Task: estimate the HSE06 on r²SCAN geometries result for an O atom (bonded to 2 In and 1 Ga; to 2 In and 2 Ga without the defect; 3.31 Å from the defect) at an O vacancy (charge +2; the missing O was bonded to 1 In, 1 Ga and 2 Zn; nearest metals Zn at 1.8 Å, Zn at 1.8 Å, Ga at 2.7 Å, In at 3.0 Å and Zn at 3.0 Å) in a-InGaZnO4 model prepared by cooling at 3 K/ps (remark: such values missed their lab check; a learned potential made the glass; includes a lasting rearrangement of the glass).
Answer: quadrupole coupling C_Q of ¹⁷O 3.00 MHz